Simulation summary

Task: estimate the r2SCAN result for 99Ru Mössbauer spectroscopy of Ta6MnRu5 (space group Immm, no. 71).
Answer: mean isomer shift against Ru metal 0.00 mm/s